DFT results

Crystal; Functional; Remark; Result
*BH2F → *BHF + *H over Mo(111); harmonic transition-state theory on optB88-vdW//rev-vdW-DF2; the same calculation in rev-vdW-DF2 missed its lab check on barriers; "log10 of the forward rate constant in s⁻¹ (200 °C) 11.2; log10 of the forward rate constant in s⁻¹ (300 °C) 11.6; log10 of the forward rate constant in s⁻¹ (400 °C) 11.9; log10 of the backward rate constant in s⁻¹ (300 °C, per site at unit coverages) 9.2; log10 of the reaction probability per collision from the gas (300 °C) 0.0"
cyclo[C(CHCH2)CCHCHCH]* + O* → cyclo[C(CHCH2)CCCHCH]* + OH* on Ru(10-15); harmonic transition-state theory on rev-vdW-DF2; "this method missed its lab check on barriers; the barrier may be too low, as DFT didn't follow the whole path"; "log10 of the forward rate constant in s⁻¹ (200 °C, per site at unit coverages) -3.8; log10 of the forward rate constant in s⁻¹ (300 °C, per site at unit coverages) -0.9; log10 of the forward rate constant in s⁻¹ (400 °C, per site at unit coverages) 1.2; log10 of the backward rate constant in s⁻¹ (300 °C, per site at unit coverages) 2.2"